Within r²SCAN, the fcc Cu(111) / 4 atomic planes of bcc Mo(110) / fcc Cu(111) junction (listed from the bottom up, matched at 10:8:10 surface cells, strained by up to 1.1%, each crystal's close-packed rows turned from the last one's by 6° then 6°, the two leads aligned) (remark: an idealized interface) is found to have a σ$_{Bader}$(Cu, bottom) of -2.2 e/nm², a Bader charge per area on the Mo (positive = electron loss) of 4.5 e/nm² and a Q$_{Bader}$/A of the upper Cu of -2.2 e/nm².

the interface between fcc Cu(111) and CsCl-type OsSi(110) (stacking listed from the bottom, 18:8 coincidence supercell, up to 1.5% strain, close-packed rows aligned) was studied in r²SCAN (remark: an idealized interface), where its σ$_{Bader}$(Cu, bottom) equals 0.2 e/nm² and its net Bader charge per unit area of the upper OsSi equals -0.2 e/nm².